compound  space group  case  functional  theoretical smallest valence-to-conduction band gap at the same k-point [eV]
Cd5S2Se2Te  I-4m2  -0.75% biaxial strain in the (100) plane  TPSS  0.698